Simulation summary

low-density amorphous structure of InGaZnO4 at 5.53 grams per cubic centimetre, In atom (bonded to 5 O at 2.10 to 2.24 Å), no defects, quench #5; HSE06 on r2SCAN geometries (remark: such values missed their lab check, which had only other elements; a learned potential made the glass); indium-115 quadrupolar coupling C_Q -153 MHz